LAK ΔSCF on r2SCAN geometries gives an O atom (of a hydroxyl; neighbours In at 2.12 Å (which has 5 O), Zn at 2.19 Å (5 O), In at 2.32 Å (5 O); H at 0.967 Å; 0.97 Å from the defect) at interstitial H (charge -1; as a hydroxyl; nearest metals Zn at 2.4 Å, In at 2.7 Å, Zn at 2.8 Å, In at 2.9 Å and In at 2.9 Å) in amorphous InGaZnO4 of low density (5.24 g/cm³) (remark: a learned potential made the glass; it may ionize in a larger cell; metals trap two of the electrons, and in HSE06 such forms are almost never as stable as charge +1; without the cell's charged background, about 0.2 eV higher per unit of positive charge) a core-level O 1s binding-energy shift (relative to its element's mean in the defect-free film) of 1.47 eV.